crystal & symmetry & system & theory & remark & result \\
\hline
baddeleyite-type HfO2 & - & nearest-neighbor In(Hf)–Ba(Hf) pair & PBE0 & the host may rearrange around Ba_Hf–In_Hf(-1); the host may rearrange around Ba_Hf(0) & complex binding energy (positive = bound) for (Ba(Hf)-In(Hf))^- from Ba(Hf)^0 + In(Hf)^- 0.92 eV \\
wurtzite GaN & P63mc & S on N's site next to interstitial F & DFT-HSE06 & F_i can rearrange into a lower defect & complex binding energy (positive = bound) for EF = Ev + Eg/2 0.61 eV; complex binding energy (positive = bound) for n-type limit, EF = Ec 0.61 eV; complex binding energy (positive = bound) for neutral pair from neutral constituents 3.14 eV \\
beta-Ga2O3 & C2/m & nearest-neighbor V(O)–C(O) pair & DFT-r2SCAN & - & complex binding energy (positive = bound) for (C(O)-V(O))^2+ from C(O)^0 + V(O)^2+ 0.58 eV; complex binding energy (positive = bound) for (C(O)-V(O))^0 from C(O)^0 + V(O)^0 0.43 eV; complex binding energy (positive = bound) for (C(O)-V(O))^2- from C(O)^2- + V(O)^0 0.67 eV \\
4H-SiC & - & nearest-neighbor O(C)–C(Si) pair & DFT-HSE06 & - & complex binding energy (positive = bound) for (C(Si)-O(C))^2+ from C(Si)^0 + O(C)^2+ 1.47 eV; complex binding energy (positive = bound) for (C(Si)-O(C))^+ from C(Si)^0 + O(C)^+ 2.29 eV; complex binding energy (positive = bound) for (C(Si)-O(C))^0 from C(Si)^0 + O(C)^0 2.10 eV \\
baddeleyite (ZrO2) & - & nearest-neighbor Ge(Zr)–C(O) pair & DFT-r2SCAN & some electrons of C_O–Ge_Zr(-4) may be the host's own & complex binding energy (positive = bound) for (C(O)-Ge(Zr))^4- from C(O)^2- + Ge(Zr)^2- -0.78 eV \\
alpha-quartz SiO2 & P3221 & nearest-neighbor K(i)–Al(Si) pair & DFT-r2SCAN & the host may rearrange around Al_Si–K_i(-2); some electrons of Al_Si–K_i(-2) may be the host's own; the host may rearrange around K_i(-1) & complex binding energy (positive = bound) for (Al(Si)-K(i))^2- from Al(Si)^- + K(i)^- 0.00 eV \\
HfZrO4 & Pc & nearest-neighbor Ga(Hf)–Al(Zr) pair, ordered alloy structure & DFT-HSE06 & the host may rearrange around Al_Zr–Ga_Hf(0) & complex binding energy (positive = bound) for (Al(Zr)-Ga(Hf))^0 from Al(Zr)^0 + Ga(Hf)^0 1.05 eV \\
α-Al2O3 & R-3c & nearest-neighbor Zn(Al)–N(O) pair & DFT-HSE06 & the host may rearrange around N_O–Zn_Al(+3) & complex binding energy (positive = bound) for (N(O)-Zn(Al))^3+ from N(O)^3+ + Zn(Al)^0 2.08 eV \\